First-principles data

r2SCAN+rVV10 gives C6H8Cl2N2O2Zn (space group Pc) a shortest H–C bond length of 1.08 Å, a shortest C–O bond length of 1.25 Å, a shortest N–C bond length of 1.33 Å, a shortest Zn–O bond length of 1.98 Å and a shortest Zn–Cl bond length of 2.22 Å.

DFT (r2SCAN) predicts that LaRhAl4 (space group Cmcm) has an ε_2^inter(0.5 eV) of 47, an ε_2^inter(0.75 eV) of 53, an ε_2^inter(1 eV) of 42, an ε_2^inter(1.25 eV) of 34, an ε_2^inter(1.5 eV) of 29 and an ε_2^inter(2 eV) of 19.

DFT (r2SCAN) predicts that CeMgSn2 (space group I-42m) has a Bader volume averaged over Ce sites of 23.6 Å^3, a Bader volume averaged over Mg sites of 8.8 Å^3 and a Bader volume averaged over Sn sites of 37.3 Å^3.

DFT (r2SCAN) predicts that Mg2Pd6BP (space group P-1) has a plasma frequency ω_p of 3.86 eV, a square root of the mean-square Fermi velocity of 4.89 ×10⁵ m/s, a ρλ of 17.9 ×10⁻¹⁶ Ω m², a smallest intraband plasma frequency of 2.82 eV, a largest principal plasma frequency of 4.50 eV and a ρ × λ (best axis) of 14.3 ×10⁻¹⁶ Ω m².